DFT results

* the aqueous cleavage of the Si-O bond of Si(OH)3-OAs(OH)2 (a cluster model of arsenic-doped oxide) by water, 3 further explicit waters, in pure water, associative path: LC-ωPBE-D3(BJ)/SMD//B3LYP-D4 (remark: this method missed its lab check; in ωB97M-V/SMD it lies below a neighboring minimum, so is no barrier from that side) ΔG(separated reactants → TS2) at 25 °C (H transfer) 72.0 kJ/mol
* amorphous In-Ga-Zn-O (In:Ga:Zn = 1:3:2), O atom (bonded to 2 In and 1 Zn; 3.56 Å from the defect) at an O vacancy holding two H (charge 0; as two H on metals; the missing O was bonded to 2 In and 1 Ga; nearest metals In at 1.8 Å, Ga at 1.8 Å, In at 2.3 Å, Ga at 3.1 Å and Ga at 3.2 Å): DFT (r2SCAN) (remark: such values missed their lab check; a learned potential made the glass) NQCC C_Q for ¹⁷O 6.18 MHz, quadrupolar asymmetry parameter η$_Q$ 0.40